DFT results

## In6NP4As (R3), S substituting for P (site 2 of 2), 1 in 8
PET-MAD-S 1.6 (machine-learned potential) results
substitution energy: -0.6 eV

## AlCu4Ni2 (R3m)
GGA-PBEsol results
DOS within ~0.4 eV of E_F: 0.719 states/eV per atom
spin polarization ratio near the Fermi energy: -10.66 %
maximum spin magnetic moment on a single atom: 0.225 μB

## Ni2ScGe3 (Fmmm), Pt atom occupying a Ni lattice site (Pt_Ni) (5-fold site), 1 of 8 replaced
r²SCAN results
substitution energy: -0.1 eV

## GaPd2Sr (P6_3/mmc), neutral H interstitial defect (H_i), 32-site supercell
r2SCAN+SOC results
DOS within ~0.4 eV of E_F: 0.409 states/eV per atom

## Sc3MgN (Pm-3m)
GGA-PBEsol results
DOS within ~0.4 eV of E_F: 0.930 states/eV per atom

## Zn3CoTi4 (P4/mmm), (110) facet, 4.3 Å slab
GGA-PBEsol results
DOS within ~0.2 eV of E_F: 0.961 states/eV per atom
spin polarization ratio near the Fermi energy: -3.07 %
maximum spin magnetic moment on a single atom: 0.967 μB

## FrPbBi (Imm2), (010) surface, 10.8 Å film
r²SCAN results
electron affinity: 2.9 eV

## VRu4Si3 (P4/mmm), neutral Si vacancy (site 1 of 3), 32-atom cell
r²SCAN results
average outward relaxation of the first-neighbor shell around the defect: 0.032 Å
largest atomic shift in the host crystal: 0.080 Å

## AgNCO (R-3)
r2SCAN+D4 results
theoretical maximum gap around the Fermi energy: 3.261 eV
theoretical gap between the highest occupied and lowest unoccupied levels: 3.261 eV

## wurtzite AlN, Cl atom occupying a N lattice site (Cl_N), 1 of 36 replaced
r2SCAN+D3(BJ)-ATM results
theoretical maximum gap around the Fermi energy: 4.479 eV
theoretical gap between the highest occupied and lowest unoccupied levels: 0.000 eV
observed: undoped AlN (wurtzite, P63mc): band gap 6.2 eV (298 K)

## ordered Hf0.5Zr0.5C (P-3m1), neutral vacancy on the Zr sublattice (V_Zr) (site 1 of 2), 36-atom supercell, referenced to the pure elements
r2SCAN-L results
remark: doubtful: it includes the strain energy of another functional's geometry
defect formation energy: 9.2 eV

## Ba2RuRhGe2 (P-4m2), Ni substituting for Rh, 1 in 4
SG4 results
DOS within ~0.4 eV of E_F: 0.623 states/eV per atom